With HSE06 hybrid DFT, we obtain for the (11-1) surface of Cu2Ga2SeS3 (C2, no. 5) (GaS2 termination above Cu, from the bulk band edges) an EA of 3.99 eV.
Calculations on the (001) surface of AgIn3P2Te2 (P-4m2, no. 115) (a half-occupied layer of Ag termination above Te, from the bulk band edges) with HSE06 hybrid DFT yield an EA of 4.28 eV.
Calculations on the (11-22) surface of Al2(HPO3)3 (P6_3/m, no. 176) (H termination above 2 O (out of PO3), Al2HPO2 (out of Al2HP2O2), O, P (out of Al2HP2O2), PO (out of PO3), H and 2 O, from the bulk band edges) with HSE06 hybrid DFT yield an EA of 0.07 eV.
Calculations on the (11-22) surface of CdI2-type TiCl2 (P-3m1, no. 164) (a half-occupied layer of Cl termination above Ti, 2 Cl and Ti, from the bulk band edges) with r2SCAN+U+rVV10 yield an EA of 2.94 eV.
Calculations on the (001) surface of ordered GeSe0.25S0.75 (Pm, no. 6) (Se termination above Ge, from the bulk band edges) with HSE06 hybrid DFT yield an EA of 3.87 eV.
Calculations on the (001) surface of γ-MnO2 (C2/m) (ending in O over Mn, from the bulk band edges) with HSE06 hybrid DFT yield an EA of 6.42 eV. In experiments on MnO2 (β, P42/mnm), the electron affinity is 5.29 eV (pyrolytic, n-type, high vacuum after heat treatment).
Calculations on the (100) surface of PtAsP (P2_13, no. 198) (AsP termination above Pt, from the bulk band edges) with r2SCAN meta-GGA yield an EA of 4.76 eV.
Calculations on the (001) surface of BiSbS3 (Pnma, no. 62) (S termination above Sb, from the bulk band edges) with HSE06 hybrid DFT yield an EA of 4.17 eV.
With r2SCAN+rVV10, we obtain for the (001) surface of Tm(OH)2Cl (P21/m) (ending in Cl over H, from the bulk band edges) (remark: 4f levels left out) an EA of 2.40 eV.
With r2SCAN+U, we obtain for the (11-1) surface of NiP2O6 (C2/c, no. 15) (O (out of PO) termination above P, O, O (out of NiO), O and 2 O, from the bulk band edges) an EA of 4.84 eV.
With HSE06 hybrid DFT, we obtain for the (100) surface of Hf3SiO8 (P-43m) (ending in 2 O over HfSi, from the bulk band edges) an EA of 2.76 eV.
With HSE06 hybrid DFT, we obtain for the (101) surface of Sc(NH3)Br3 (P-1, no. 2) (H termination above H and Br, from the bulk band edges) an EA of 3.02 eV.
Calculations on the (010) surface of La5Gd3O12 (P1, no. 1) (GdO2 termination above La2O, from the bulk band edges) with r2SCAN meta-GGA yield an EA of 0.40 eV.
With HSE06 hybrid DFT, we obtain for the (100) surface of In3SbS6 (P21/m) (ending in In over 2 S, from the bulk band edges) an EA of 5.02 eV.
Calculations on the (11-23) surface of huntite-type YSc3(BO3)4 (O termination above a half-occupied layer of B, Y, O (out of 3 O), O, O, a half-occupied layer of Sc, B, O, 2 O, a half-occupied layer of O and Sc, from the bulk band edges) with HSE06 hybrid DFT yield an EA of 1.43 eV.
With r2SCAN+rVV10, we obtain for the (010) surface of Bi2AlSe2BrCl4 (P-1) (ending in Cl over half a plane of Br and Bi, from the bulk band edges) an EA of 5.15 eV.
With r2SCAN+rVV10, we obtain for the (001) surface of C3H10N2TeZn (Pbcm, no. 57) (H termination above H and N, from the bulk band edges) an EA of 0.68 eV.
With HSE06 hybrid DFT, we obtain for the (001) surface of BaSi(PO4)2 (C2/m, no. 12) (a half-occupied layer of Ba termination above O, from the bulk band edges) an EA of -2.67 eV.
Calculations on the (110) surface of kononovite (NaMg(SO4)F) (O termination above NaSO, from the bulk band edges) with r2SCAN meta-GGA yield an EA of 1.77 eV.
Calculations on the (301) surface of kyawthuite (BiSbO4) (BiSbO4 termination above BiSbO4, from the bulk band edges) with HSE06 hybrid DFT yield an EA of 4.37 eV.
Calculations on the (0001) surface of PtSe2 (R-3m, no. 166) (Se termination above Pt, Se and Se, from the bulk band edges) with HSE06 hybrid DFT yield an EA of 4.67 eV.
With r2SCAN meta-GGA, we obtain for the (102) surface of LiHSeO3 (P2_12_12_1, no. 19) (LiHO2 termination above O, from the bulk band edges) an EA of 2.21 eV.
Calculations on the (001) surface of NiV2Te2O10 (P-1, no. 2) (O termination above O and V, from the bulk band edges) with HSE06 hybrid DFT yield an EA of 4.02 eV.
Calculations on the (010) surface of double perovskite Sr2NdBiO6 (O termination above O and SrO, from the bulk band edges) with r2SCAN meta-GGA (remark: 4f levels left out) yield an EA of 3.68 eV.
Calculations on the (10-11) surface of SrIrTeO6 (P312) (ending in O over O and Te, from the bulk band edges) with HSE06 hybrid DFT yield an EA of 4.75 eV.
With HSE06 hybrid DFT, we obtain for the (001) surface of Nb2RuPdSn2 (I-42d, no. 122) (RuPd termination above Nb2Sn2, from the bulk band edges) an EA of 3.52 eV.
With r2SCAN+rVV10, we obtain for the (10-11) surface of Rb4CdBr6 (R-3c, no. 167) (Br termination above a half-occupied layer of Rb and Rb, from the bulk band edges) an EA of 1.96 eV.
With HSE06 hybrid DFT, we obtain for the (100) surface of ordered MgTe0.75Se0.25 (P-4m2, no. 115) (Mg2Te2 termination above Mg2TeSe, from the bulk band edges) an EA of 3.46 eV.
With r2SCAN+rVV10, we obtain for the (110) surface of Pb9O4Br10 (P4/n) (ending in half a plane of Br over PbBr, from the bulk band edges) an EA of 3.61 eV.
With r2SCAN meta-GGA, we obtain for the (100) surface of rutile (TiO2) (O termination above Ti, from the bulk band edges) an EA of 5.54 eV. In experiments on TiO2 (rutile, P42/mnm), the electron affinity is 4 eV.
Calculations on the (10-10) surface of hexagonal diamond Si (P6_3/mmc, no. 194) (Si termination above Si, from the bulk band edges) with HSE06 hybrid DFT yield an EA of 3.87 eV. In the lab, Si (diamond, Fd-3m) shows an electron affinity of 4 eV (300 K).
With HSE06 hybrid DFT, we obtain for the (011) surface of Rb2PtS2 (Immm, no. 71) (Rb termination above S, from the bulk band edges) an EA of 0.87 eV.